* pristine (101) face of TiO2 in the anatase structure, ordered monolayer of the carboxylic acid C9H18O2 (R-COOH → RCOO* + H*, R = octyl, H* on a surface anion), 5.17 × 10¹⁴ molecules/cm², 2 per cell: optB88-vdW on rev-vdW-DF2 geometries (remark: not checked against measurements) ΔE_rxn per molecule (vs uncoated surface + gas, negative if favourable) -2.17 eV
* adsorbate-free TiN(100), ordered monolayer of the phosphonic acid C10H6F17O3P (R-PO(OH)2 → RPO3* + H2, R = 1H,1H,2H,2H-perfluorodecyl), 2.8 × 10¹⁴ molecules/cm², 1 per cell: r²SCAN+rVV10 on rev-vdW-DF2 geometries (remark: not checked against measurements) ΔE_rxn per molecule (vs uncoated surface + gas, negative if favourable) -4.27 eV, work function of the bare surface 2.80 eV
* bare wurtzite ZnO(10-10), ordered monolayer of the phosphonic acid C8H19O3P (R-PO(OH)2 → RPO3H* + H*, R = octyl, H* on a surface anion), 3.98 × 10¹⁴ molecules/cm², 2 per cell: optB88-vdW on rev-vdW-DF2 geometries (remark: not checked against measurements; a proton has passed between the heads, so the equation gives their average form) ΔE_rxn per molecule (vs uncoated surface + gas, negative if favourable) -3.87 eV
* bare Cu(100) surface, ordered monolayer of the amine C4H11N (R-NH2 → RNH2*, R = butyl), 3.94 × 10¹⁴ molecules/cm², 1 per cell: rev-vdW-DF2 (remark: not checked against measurements) ΔE_rxn per molecule (vs uncoated surface + gas, negative if favourable) -0.96 eV, energy change per unit area on reaction of the gas with the uncoated surface (negative if energy is released) -3.8 eV/nm², work function of the bare surface 4.81 eV